{"compound": "CuMgSb (001)", "space_group": "I-4c2, no. 120", "method": "r2SCAN", "ionization potential [eV]": 4.16}
{"compound": "Ag2MgSnSe4", "space_group": "Pc", "system": "temperature: 300, bands: hse06, carriers: holes, doping: 19", "method": "derived from AMSET without the carriers' screening of phonons (r2SCAN's bands fitted to HSE06's, with spin-orbit coupling), and from the phonons' Boltzmann equation (r2SCAN)", "peak p-type ZT at 300 K with the calculated lattice thermal conductivity": 0.22}
{"compound": "Ga2Si2O7", "space_group": "P-1, no. 2", "method": "r2SCAN", "net magnetization [μB per atom]": 0.00}
{"compound": "Ag6Ge4Si6P12S", "space_group": "I-43m", "system": "temperature: 900, bands: hse06, carriers: holes, doping: 19", "method": "phonons at Γ and the response to a field (r2SCAN)", "relative permittivity εr (static, AMSET input)": 16.8, "effective polar phonon frequency in energy units [meV]": 9}
{"compound": "AlMg2Y2LiB12", "space_group": "Pmm2, no. 25", "method": "r2SCAN", "G [GPa]": 145, "E-modulus [GPa]": 336}
{"compound": "Cd4Cu5Mg", "space_group": "P4/mmm, no. 123", "method": "r2SCAN", "width of the spectral range with hyperbolic behavior [eV]": 0.00, "CIELAB chroma C*ab": 10, "L*": 78, "a*": 10, "CIE b*": -1, "lowest plasma energy Ep over electric-field directions [eV]": 8.23}
{"compound": "SnBiTe", "space_group": "Imm2, no. 44", "method": "r2SCAN", "net magnetization [μB per atom]": 0.00}
{"compound": "TiSb2S5", "space_group": "C2/m, no. 12", "method": "r2SCAN+D4", "net magnetization [μB per atom]": 0.00}
{"compound": "Na2BiSbSe4", "space_group": "Cm", "system": "(11-3) surface", "method": "r2SCAN", "specific surface energy [J/m2]": 0.30}
{"compound": "LuS2", "space_group": "P21/c, no. 14", "method": "vdW-DF3-opt2", "calculated minimum direct band gap [eV]": 1.21}
{"compound": "AgAlSi2As4", "space_group": "I-4", "system": "temperature: 300", "method": "Boltzmann equation in PET-MAD, on a structure that the potential relaxed and DFT didn't", "MLIP-BTE ⟨κ_lat⟩ at 300 K [W/m·K]": 7.40, "BTE-calculated κ_latt in the direction of easiest heat flow at 300 K (ML interatomic potential) [W/m·K]": 8.15, "κL along the lowest-κ direction at 300 K (MLIP, BTE) [W/m·K]": 5.90, "κL,max/κL,min at 300 K (MLIP, BTE)": 1.38, "average lattice thermal conductivity without isotope scattering at 300 K from the Boltzmann transport equation with a machine-learned interatomic potential [W/m·K]": 7.45, "MLIP-BTE average phonon linewidth normalized by frequency at 300 K [%]": 0.86}
{"compound": "K7WMo7O24", "space_group": "R3m", "method": "r2SCAN", "mass density [g cm⁻³]": 5.29, "E_compound − E_competing phases [meV atom⁻¹]": 10, "atomisation energy per atom [eV/atom]": 5.35, "density of states at the Fermi level [per eV per atom]": 0.23}
{"compound": "Ga3Cu6Co", "space_group": "P4/mmm, no. 123", "method": "r2SCAN", "width of the spectral range with hyperbolic behavior [eV]": 0.00, "CIELAB chroma C*ab": 17, "L*": 81, "a*": 5, "CIE b*": 16, "lowest plasma energy Ep over electric-field directions [eV]": 5.78}
{"compound": "BeTi2B3", "space_group": "Imm2, no. 44", "method": "r2SCAN", "calculated band-gap energy [eV]": 0.00}
{"compound": "HfSc3As4", "space_group": "Pm-3m, no. 221", "method": "r2SCAN", "electrical resistivity of a square nanowire 8 nm wide at 300 K (r2SCAN) [μΩ cm]": 30.7}
{"compound": "Be4ZnSiC4", "space_group": "P-4m2", "system": "(114) surface", "method": "r2SCAN", "specific surface energy [J/m2]": 1.04}
{"compound": "Fe3DyTe4", "space_group": "C2/m, no. 12", "method": "r2SCAN", "mass density [g cm⁻³]": 6.98, "density of states at the Fermi level [per eV per atom]": 0.37}
{"compound": "Ta2NiO6", "space_group": "P321, no. 150", "method": "r2SCAN+U", "remark": "without LO-TO splitting", "highest phonon wavenumber at q = 0 (without LO–TO splitting) [cm-1]": 887}
{"compound": "Ba3Lu2Y2O9", "space_group": "R3", "method": "r2SCAN", "calculated band-gap energy [eV]": 4.18}
{"compound": "ZrSiO", "space_group": "P4/nmm, no. 129", "method": "PBEsol", "E_f [eV/atom]": -1.89}
{"compound": "RhCo3Si8", "space_group": "Pm-3m, no. 221", "method": "r2SCAN, from the optical spectrum", "intraband plasma frequency [eV]": 5.53}
{"compound": "W7N", "space_group": "I4/mmm, no. 139", "method": "r2SCAN", "mass density [g cm⁻³]": 18.48, "atomisation energy per atom [eV/atom]": 7.49, "density of states at the Fermi level [per eV per atom]": 0.556}
{"compound": "Zr7ScN8", "space_group": "P-6m2, no. 187", "method": "r2SCAN+rVV10", "compression modulus [GPa]": 256}
{"compound": "Tl4Ge8S3", "space_group": "R-3m, no. 166", "method": "r2SCAN+rVV10", "mass density [g cm⁻³]": 6.39, "E_compound − E_competing phases [meV atom⁻¹]": 38, "atomisation energy per atom [eV/atom]": 3.60}